ScInSe3, sheet; MACE-MPA-0 (machine-learned potential) (remark: without LO-TO splitting); highest Γ-point phonon frequency 263 cm^-1
rock-salt ZrO; PBEsol (remark: without LO-TO splitting); highest Γ-point phonon frequency 400 cm^-1